Computed values

Pt3Ge4 (space group R-3m), interstitial O by r²SCAN → ΔV_rel(O_i) 16.6 Å3, change in total magnetization of the cell upon insertion of one O atom 0.00 Bohr magnetons
Ni2Fe7 (space group P-3m1, no. 164), O(i) center by r²SCAN → ΔV_rel(O_i) 10.7 Å3, change in total magnetization of the cell upon insertion of one O atom 0.34 Bohr magnetons
Sc3C4 (space group P4/mnc, no. 128), O(i) center by r²SCAN → ΔV_rel(O_i) 5.7 Å3, change in total magnetization of the cell upon insertion of one O atom 0.00 Bohr magnetons
Ti4ZnN3 (space group P63/mmc, no. 194), O(i) center by r²SCAN → ΔV_rel(O_i) 7.6 Å3, change in total magnetization of the cell upon insertion of one O atom 0.00 Bohr magnetons